## monoclinic zirconia (P21/c, no. 14), O-site C, charge -2, at a 4-fold site of O, C1 symmetry
DFT (r2SCAN) results
mean distance from C to 4 Zr neighbours (for the defect's C): 2.137 Å
net spin moment: 0 μB